Calculated properties

Crystal; Symmetry; Functional; Volume [Å3/atom]
CdAg2GeTe2S2; C2; r²SCAN+rVV10; 26.6
Zn5SeS4; I-4; DFT-HSE06; 20.6